Calculated properties

Y2Ni3Si [P63/mmc] by r2SCAN -> N_4d(E_F) of Y in states/(eV·Y atom) 0.45, N_3d(E_F) of Ni in states/(eV·Ni atom) 0.47, N_3p(E_F) of Si in states/(eV·Si atom) 0.37
Ba₂Pt₆InGa [R3̄m, no. 166] by r2SCAN -> interband ε_2 at 0.5 eV 49, interband ε_2 at 0.75 eV 34, interband ε_2 at 1 eV 37, interband ε_2 at 1.25 eV 27, interband ε_2 at 1.5 eV 27, interband ε_2 at 2 eV 15